Calculated properties

Mn3SnO8 (R-3m); r²SCAN+U; shortest Mn–O distance: 1.91 Å; shortest Sn–O distance: 2.08 Å
ZrPd (Cmcm); r2SCAN; shortest Zr–Pd distance: 2.80 Å
Rb2BrF7 (#15); r2SCAN; shortest Br–F distance: 1.89 Å; shortest Rb–F distance: 2.77 Å
Tl3U2PuTe6 (C2/m); r²SCAN+rVV10; shortest U–Te distance: 3.15 Å; shortest Pu–Te distance: 3.16 Å; shortest Tl–Te distance: 3.44 Å